Simulation summary

compound; case; functional; remark; median site-energy offset above the most stable site, excluding it [eV]
an extra F atom in amorphous W2C; mean over cells; r²SCAN on a learned potential's geometries; "a learned potential made the glass; too high, as those sites weren't relaxed in DFT"; 2.88